DFT results

Cd3Zn(SH)SeS2Cl(001) slab (space group P21/m, No. 11) | HSE06, as a correction to r²SCAN+rVV10 (remark: about 1.1 eV more on a face of like energy) | ionisation energy by HSE06 at the most stable face: 6.24 eV | electron affinity by HSE06: 3.82 eV
GeAsS3Cl(0001) slab (space group P-3, No. 147) | HSE06, as a correction to r²SCAN+rVV10 | ionisation energy by HSE06 at the most stable face: 6.82 eV | electron affinity by HSE06: 3.42 eV
W7MoSe16(0001) slab (space group P-6m2, No. 187) | HSE06, as a correction to r²SCAN+rVV10 | ionisation energy by HSE06 at the most stable face: 5.21 eV | electron affinity by HSE06: 3.73 eV
Li4HgCdSn2S8(001) slab (space group P-42m, No. 111) | HSE06, as a correction to r²SCAN+rVV10 | ionisation energy by HSE06 at the most stable face: 5.56 eV | electron affinity by HSE06: 2.84 eV
Li2CdSnS4 (space group Pmn21), (010) surface | HSE06, as a correction to r²SCAN+rVV10 | ionisation energy by HSE06 at the most stable face: 6.71 eV | electron affinity by HSE06: 3.50 eV
AcPS(001) slab (space group Pnma, No. 62) | HSE06, as a correction to r²SCAN+rVV10 (remark: about 1.5 eV less on a face of like energy) | ionisation energy by HSE06 at the most stable face: 5.04 eV | electron affinity by HSE06: 4.17 eV
Y4C3(100) slab (space group I-43d, No. 220) | HSE06, as a correction to r²SCAN+rVV10 | ionisation energy by HSE06 at the most stable face: 3.35 eV | electron affinity by HSE06: 2.27 eV
LuMgAl3Te3S4(0001) slab (space group P-3m1, No. 164) | HSE06, as a correction to r²SCAN+rVV10 (remark: about 2.3 eV more on a face of like energy) | ionisation energy by HSE06 at the most stable face: 5.54 eV | electron affinity by HSE06: 2.91 eV
Cs2Y2OF6(001) slab (space group Immm, No. 71) | HSE06, as a correction to r²SCAN | ionisation energy by HSE06 at the most stable face: 5.94 eV | electron affinity by HSE06: 0.13 eV
RbSc3Ta2W2O16 (space group P2/c), (100) surface | HSE06, as a correction to r²SCAN | ionisation energy by HSE06 at the most stable face: 4.09 eV | electron affinity by HSE06: -0.88 eV
LiMgCd4Zn5InS12(001) slab (space group P2/m, No. 10) | HSE06, as a correction to r²SCAN+rVV10 | ionisation energy by HSE06 at the most stable face: 7.41 eV | electron affinity by HSE06: 4.70 eV
Cd2Sn3S8 (space group R-3m), (0001) surface | HSE06, as a correction to r²SCAN+rVV10 | ionisation energy by HSE06 at the most stable face: 7.12 eV | electron affinity by HSE06: 5.46 eV
InNHCl(100) slab (space group P21/c, No. 14) | HSE06, as a correction to r²SCAN+rVV10 | ionisation energy by HSE06 at the most stable face: 7.20 eV | electron affinity by HSE06: 3.47 eV
HgZn6Ga2S9Cl2(010) slab (space group Imm2, No. 44) | HSE06, as a correction to r²SCAN+rVV10 | ionisation energy by HSE06 at the most stable face: 7.87 eV | electron affinity by HSE06: 5.21 eV
LiLaOTe(001) slab (space group P4/nmm, No. 129) | HSE06, as a correction to r²SCAN+rVV10 | ionisation energy by HSE06 at the most stable face: 4.80 eV | electron affinity by HSE06: 1.84 eV
RbLi2Bi2SbTe3Se3 (space group Cm), (001) surface | HSE06, as a correction to r²SCAN+rVV10 | ionisation energy by HSE06 at the most stable face: 2.18 eV | electron affinity by HSE06: 0.72 eV
Cs2MgTe2 (space group P42/mcm), (100) surface | HSE06, as a correction to r²SCAN+rVV10 | ionisation energy by HSE06 at the most stable face: 3.88 eV | electron affinity by HSE06: 0.89 eV
wurtzite beryllium telluride(10-10) slab | HSE06, as a correction to r²SCAN | ionisation energy by HSE06 at the most stable face: 5.56 eV | electron affinity by HSE06: 2.65 eV
Cs2Li2SeS(001) slab (space group Pmma, No. 51) | HSE06, as a correction to r²SCAN | ionisation energy by HSE06 at the most stable face: 2.59 eV | electron affinity by HSE06: -0.87 eV
BaSn2O5(010) slab (space group Cmcm, No. 63) | HSE06, as a correction to r²SCAN | ionisation energy by HSE06 at the most stable face: 4.46 eV | electron affinity by HSE06: 1.38 eV
Cs4Rb10Si4Te3F24 (space group R-3m), (0001) surface | HSE06, as a correction to r²SCAN (remark: about 0.4 eV more on a face of like energy) | ionisation energy by HSE06 at the most stable face: 3.10 eV | electron affinity by HSE06: 0.15 eV
Li4Cd2Sn2SeS7 (space group P1), (100) surface | HSE06, as a correction to r²SCAN+rVV10 (remark: about 0.4 eV less on a face of like energy) | ionisation energy by HSE06 at the most stable face: 6.97 eV | electron affinity by HSE06: 4.16 eV
lanthanum(III) selenide(01-12) slab (space group R-3c, No. 167) | HSE06, as a correction to r²SCAN | ionisation energy by HSE06 at the most stable face: 5.77 eV | electron affinity by HSE06: 2.64 eV
Cd2SiTe4(001) slab (space group I-4, No. 82) | HSE06, as a correction to r²SCAN+rVV10 | ionisation energy by HSE06 at the most stable face: 5.27 eV | electron affinity by HSE06: 3.37 eV
arsenic trisulfide(010) slab (space group P21/c, No. 14) | HSE06, as a correction to r²SCAN+rVV10 | ionisation energy by HSE06 at the most stable face: 6.13 eV | electron affinity by HSE06: 3.62 eV
Hg2SO3F4 (space group P21/c), (100) surface | HSE06, as a correction to r²SCAN+rVV10 | ionisation energy by HSE06 at the most stable face: 9.31 eV | electron affinity by HSE06: 6.50 eV
Rb6Na4Cu2BiSb3 (space group R-3m), (02-21) surface | HSE06, as a correction to r²SCAN+rVV10 | ionisation energy by HSE06 at the most stable face: 1.91 eV | electron affinity by HSE06: 0.66 eV
stannite-type CZTS(001) slab | HSE06, as a correction to r²SCAN+rVV10 | ionisation energy by HSE06 at the most stable face: 5.40 eV | electron affinity by HSE06: 4.21 eV; vs experimental value: Cu2ZnSnS4 (I-4): ionisation energy = 5.28 eV (single crystal, XPS)
half-Heusler ScPtSb(110) slab | HSE06, as a correction to r²SCAN+rVV10 | ionisation energy by HSE06 at the most stable face: 4.06 eV | electron affinity by HSE06: 3.10 eV
NaLaOTe(001) slab (space group P4/nmm, No. 129) | HSE06, as a correction to r²SCAN+rVV10 | ionisation energy by HSE06 at the most stable face: 3.59 eV | electron affinity by HSE06: 0.72 eV
Mg4W3Mo2N10H2(0001) slab (space group P63/mmc, No. 194) | HSE06, as a correction to r²SCAN+rVV10 | ionisation energy by HSE06 at the most stable face: 1.67 eV | electron affinity by HSE06: 0.58 eV
TlAl3P4S16(110) slab (space group P-4, No. 81) | HSE06, as a correction to r²SCAN+rVV10 | ionisation energy by HSE06 at the most stable face: 7.26 eV | electron affinity by HSE06: 4.58 eV